formula & symmetry & case & theory & remark & electron affinity χ [eV] & observed \\
\hline
BaSeS & Cc & (010) surface, 9.9 Å film & GGA-PBEsol & - & 3.19 & - \\
(112̄0) HgSnN₂ surface & P3m1 & 7.1-Å-thick slab & LDA & - & 5.56 & - \\
SnBiSbTe₄ & R3m & 2D form, number of layers: 1 & GGA-PBE & doubtful & 4.27 & - \\
rock-salt PbSe & Fm-3m & (001) surface, 18.5 Å film & HSE & - & 3.54 & PbSe (Fm-3m): electron affinity 4.2 eV \\
(112̄0) AuGaTe₂ surface & R3m & 8.9-Å-thick slab & GGA-PBEsol & - & 4.39 & - \\
(100) SnSiO₄ surface & P4̄2₁m & 6.8-Å-thick slab & r²SCAN & - & 5.18 & - \\
(101̄0) wurtzite aluminium antimonide surface & - & 11.3-Å-thick slab & GGA-PBEsol & - & 3.91 & AlSb (zincblende, F-43m): electron affinity 3.64 eV (298 K) \\
(100) perovskite lanthanum lutetium oxide surface & - & 11.8-Å-thick slab & LDA & - & 2.42 & - \\
(112̄0) InGaPSb surface & R3m & 8.4-Å-thick slab & PBE+D3(BJ) & - & 3.92 & - \\
(010) HfTiS₄ surface & Pc & 18.6-Å-thick slab & r²SCAN & - & 5.34 & - \\
(110) zincblende boron monophosphide surface & - & 9.6-Å-thick slab & PBE+D3(BJ) & - & 5.08 & - \\
PbMgSeTe & R3m & (11-20) surface, 8.5 Å film & GGA-PBE & - & 3.48 & - \\